Within r²SCAN, the (303̄1) CaNi₆Si₄ surface (space group P6̄m2) (NSP calculation) is found to have a surface energy per unit area of 1.66 J/m2.

Ni3Ir2 (space group R-3m) was studied in r²SCAN, where its bulk modulus equals 262 GPa.

O₅Ti₂V (space group Cc) was studied in r2SCAN+U, where its bulk modulus equals 187 GPa.

Within r²SCAN, HoNiGe3 (space group Cmmm) is found to have a bulk modulus of 109 GPa.